According to DFT (r2SCAN), Bi1 Lu1 Ni2 (space group F4̄3m) has a calculated bandgap of 0.00 eV.

According to DFT (PBE), As1 Lu1 S1 (space group Pnma) has a calculated bandgap of 0.00 eV.